AgSr5Ba [P21/m]
functional: r²SCAN
average Bader volume of Ba: 56.4 Å3
average Bader volume of Sr: 45.8 Å3
average Bader volume of Ag: 60.4 Å3

KLiPbS2 [C2/m]
functional: r2SCAN+rVV10
average Bader volume of K: 21.8 Å3
average Bader volume of Li: 3.4 Å3
average Bader volume of Pb: 32.8 Å3
average Bader volume of S: 36.0 Å3

Zn7Ni5La [Imm2]
functional: r²SCAN
average Bader volume of La: 19.7 Å3
average Bader volume of Ni: 13.3 Å3
average Bader volume of Zn: 13.5 Å3

GaCd2CuS4 [Cm]
functional: r²SCAN
average Bader volume of Cu: 14.9 Å3
average Bader volume of Cd: 19.7 Å3
average Bader volume of Ga: 13.6 Å3
average Bader volume of S: 26.8 Å3